Computed values

Crystal  Case  Theory  Remark  Result
amorphous oxide of In and Zn in the atomic ratio 1:3  Zn atom (bonded to 4 O; 3.71 Å from the defect) at an O vacancy (charge 0; the missing O was bonded to 1 In and 3 Zn; nearest metals Zn at 1.8 Å, Zn at 1.8 Å, Zn at 1.8 Å, In at 2.2 Å and Zn at 3.1 Å)  HSE06 on r2SCAN geometries  such values missed their lab check; a learned potential made the glass; includes a lasting rearrangement of the glass  C_Q(⁶⁷Zn) 22.1 MHz
dissociation of PtF4 into PtF3 and F in the gas phase  -  CCSD(T)//ωB97X-D3(BJ)  not checked against measurements  energy required to break the bond at T = 0 K 2.94 eV
gas-phase ligand-exchange reaction VOCl3 + BH3 → VH(O)Cl2 + BH2Cl  -  transition-state theory with Eckart tunneling on CCSD(T)//ωB97X-D3(BJ)  not checked against measurements; overstated, as the saddle lies below the reactants; its basis overbinds saddles with such heavy atoms, so the barrier is probably too low  log10 of the high-pressure-limit rate constant (cm³ molecule⁻¹ s⁻¹) at 100 °C -12.8; log10 of the high-pressure-limit rate constant (cm³ molecule⁻¹ s⁻¹) at 200 °C -12.7; log10 of the high-pressure-limit rate constant (cm³ molecule⁻¹ s⁻¹) at 300 °C -12.9; log10 of the high-pressure-limit rate constant (cm³ molecule⁻¹ s⁻¹) at 400 °C -12.9
the aqueous oxidation of the Si-C bond of Si(OSiH3)3-CH3 (a cluster model of a low-k organosilicate) by H2O2 with F⁻  3 further explicit waters, etchant at 1 mol/L, its parts already together, multistep oxidation  ωB97M-V/C-PCM//B3LYP-D4  this method missed its lab check  free energy of activation ΔG_act (25 °C, max. rise from reactants or any prior minimum) 161.0 kJ/mol; log10 of the pseudo-first-order Eyring rate constant per bond in s⁻¹ at 25 °C and 1 mol/L preassociated etchant -15.4